Calculated properties

O vacancy decorated with 2 F atoms near the amorphous Al2O3/amorphous In3GaZn2O8 interface, d_int = 6.7 Å (in a-In3GaZn2O8, from interface #2); HSE (remark: one site in one model); total spin moment in charge state 0 0.00 μB
the Σ3 (11-1)/(-1-15)[1-10] asymmetric tilt grain boundary in fcc Ag; r²SCAN (remark: a lower structure may exist; may depend on the cell's size; the boundary is a wide layer); largest cavity radius, center to nearest nucleus 2.17 Å